| crystal | case | functional | remark | minimum segregation energy over all sites, relative to the most stable bulk Rh site (negative if bound) [eV] |
|---|---|---|---|---|
| P at the Σ3 (111)[1-10] symmetric tilt grain boundary (coherent twin) in fcc Rh | 1.33 solute atoms per nm² | RPBE | the same calculation in r2SCAN missed its lab check | -0.07 |